We ran r²SCAN ΔSCF on a Ga atom (with a share of the trapped electrons; neighbours O at 1.84, 1.90 and 1.93 Å; nearest metal Ga at 2.64 Å; 1.62 Å from the defect) at an O vacancy (charge 0; the missing O was bonded to 1 In and 3 Ga; nearest metals Ga at 1.6 Å, Ga at 1.7 Å, Ga at 2.3 Å, In at 2.7 Å and Ga at 3.2 Å) in amorphous In-Ga mixed oxide with a molar In-to-Ga ratio of 1:2 (remark: not checked against measurements; a learned potential made the glass) and found that its core-level Ga 2p binding-energy shift (relative to its element's mean in the defect-free film) is -0.77 eV.

We ran HSE06 on r²SCAN geometries on an O atom (bonded to 4 Zn; 2.69 Å from the defect) at interstitial H (charge -1; as a hydroxyl; nearest metals Zn at 2.4 Å, Zn at 2.6 Å, Zn at 2.7 Å, Zn at 2.7 Å and Zn at 2.7 Å) in amorphous Ga-Zn mixed oxide with a molar Ga-to-Zn ratio of 1:5 (remark: such values missed their lab check; a learned potential made the glass; metals trap two of the electrons, and in HSE06 such forms are almost never as stable as charge +1; includes a lasting rearrangement of the glass) and found that its quadrupole coupling C_Q of ¹⁷O is 3.50 MHz.

When Mg/Pt(100), single adatom at a close-packed step is calculated with RPBE (remark: the same calculation in r2SCAN+rVV10 missed its lab check on metal adatoms), the adsorption energy at the step's foot, from the free atom (negative if bound) is -3.443 eV.

When the etch step *ZnF + HF(g) → *ZnF-F + H (on 1 O), where F is shared with Zn and Zn (HF splitting its H-F bond) on fluorinated w-ZnO(0001) bearing 5.6 bridging F per nm² (site Zn initially bonded to O (1.93 Å), O (1.93 Å), O (1.94 Å) and F (2.07 Å), 1.08 nm² cell) is calculated with HSE06-D3(BJ)//r²SCAN+rVV10 (remark: not checked against measurements; the polar slab has an unscreened field), the adsorption energy before reaction (negative if bound) is -0.94 eV and the reaction energy (from the separated reactants to the product) is -0.12 eV.